Al3P2Sb in Imm2 (on the lattice of Ga3P2Sb) was studied in PBE+D3(BJ), where its calculated min. direct gap equals 0.720 eV. AlCu2InO4 in No. 166 (+3% uniaxial strain along [0001]) was studied in DFT-PBE, where its calculated min. direct gap equals 1.189 eV. Within DFT (LDA), Br4CuGa in No. 12 (+0.5% uniaxial strain along [010]) is found to have a calculated min. direct gap of 0.397 eV. Within DFT-PBEsol, Cd2MgS8Zn5 in No. 156 is found to have a calculated min. direct gap of 1.467 eV. Within DFT-r2SCAN, cesium silver bismuth chloride double perovskite is found to have a calculated min. direct gap of 3.169 eV. Within DFT (LDA), O4SiSn in No. 113 is found to have a calculated min. direct gap of 1.460 eV. When ZrO2 (tetragonal, P42/nmc) is measured, the smallest direct gap is 5.87 eV (film, nanostructure, 5 nm layers in Al2O3 nanolaminate, Al2O3 absorption subtracted, optical transmission and reflection). ZrO2 in P42/nmc (+3.6% biaxial strain in the (001) plane) was studied in GW (G0W0@PBE), where its calculated min. direct gap equals 4.829 eV. GeSiC2 in P3m1 (+1% biaxial strain in the (0001) plane) was studied in GW (G0W0@PBEsol), where its calculated min. direct gap equals 3.941 eV. GeO8Si2Sn in No. 44 (-1% biaxial strain in the (010) plane) was studied in DFT-r2SCAN, where its calculated min. direct gap equals 3.712 eV. Within DFT-PBEsol, NaZnAs in P4/nmm (+2.25% biaxial strain in the (001) plane) is found to have a calculated min. direct gap of 0.309 eV. Within DFT-HSE06, AsGa4P2Sb in No. 8 is found to have a calculated min. direct gap of 0.871 eV. O3PtZn in No. 63 was studied in DFT-PBE, where its calculated min. direct gap equals 1.383 eV. HZO (HfZrO4) in No. 115 (-0.8% uniaxial strain along [001]) was studied in DFT-PBE, where its calculated min. direct gap equals 4.311 eV. GeLi6S8W in No. 111 was studied in DFT-HSE06 (remark: doubtful: the step to a band edge, which was taken from another method's bands, may not hold here), where its calculated min. direct gap equals 0.735 eV. As measured, unstrained TiO2 (rutile, P42/mnm) has a smallest direct gap of 3.2 eV. rutile titanium dioxide (+3% shear strain between [001] and [100]) was studied in HSE03, where its calculated min. direct gap equals 3.087 eV. Mg2WGeO6 in R3 was studied in B3LYP+D3(BJ), where its calculated min. direct gap equals 3.315 eV.